DFT results

Task: estimate the PBEsol result for WMoSi2 in P4mm.
Answer: electronic density of states near the Fermi level (within about 0.4 eV) 0.322 states/eV per atom

Task: estimate the r2SCAN+rVV10 result for a neutral vacant cobalt site (site 2 of 3) in orthorhombic Ni6PdCo5 in Cmmm, No. 65 (36-atom supercell).
Answer: electronic density of states near the Fermi level (within about 0.4 eV) 0.877 states/eV per atom, spin polarisation near the Fermi level -69.77 %, total spin moment per cell 40.91 Bohr magnetons and largest local spin magnetic moment μ_spin 2.106 Bohr magnetons

Q: What does HSE06 give for a vanadium atom occupying a molybdenum lattice site in orthorhombic Ni2MoSi3 in Pmc2_1, No. 26 (1 out of 4)?
A: The electronic density of states near the Fermi level (within about 0.4 eV) is 0.183 states/eV per atom.

Q: What does HSE06 give for a neutral vacant indium site in hexagonal In3Rh2Ti3 in P-62m, No. 189 (24-atom supercell)?
A: The electronic density of states near the Fermi level (within about 0.4 eV) is 0.449 states/eV per atom.

Q: What does rMGGAC give for a bismuth atom occupying a tungsten lattice site (site 3 of 3) in tetragonal W3HfN2 in P4mm, No. 99 (doped with 16.7% bismuth)?
A: The electronic density of states near the Fermi level (within about 0.4 eV) is 0.366 states/eV per atom.

Task: estimate the HSEsol result for a neutral S vacancy (site 1 of 10) in TiSn3NbS10 in P3m1 (45-atom cell).
Answer: electronic density of states near the Fermi level (within about 0.4 eV) 0.164 states/eV per atom

Q: What does SG4 give for V substituting for Nb (site 2 of 2) in Nb3SnS6 in P6322 (1 in 12)?
A: The electronic density of states near the Fermi level (within about 0.4 eV) is 0.346 states/eV per atom.

Task: estimate the r²SCAN result for a neutral As-on-Zr antisite in Zr2CuAs4 in P-4m2 (28-atom cell).
Answer: electronic density of states near the Fermi level (within about 0.4 eV) 0.245 states/eV per atom

Task: estimate the AM05 result for VAl12 in Im-3.
Answer: electronic density of states near the Fermi level (within about 0.4 eV) 0.540 states/eV per atom

Task: estimate the r2SCAN+SOC result for a cadmium atom occupying a gallium lattice site in trigonal Ga2CrNb6 in P31m, No. 157 (1 out of 6).
Answer: electronic density of states near the Fermi level (within about 0.4 eV) 0.844 states/eV per atom

Task: estimate the HSE06 result for trigonal Zn3Rh2MgSi2 in P3m1, No. 156.
Answer: electronic density of states near the Fermi level (within about 0.4 eV) 0.159 states/eV per atom

Q: What does PBEsol give for a sodium atom occupying a hafnium lattice site in tetragonal Rh6TiHf in P4/mmm, No. 123 (1 out of 4)?
A: The electronic density of states near the Fermi level (within about 0.4 eV) is 0.928 states/eV per atom.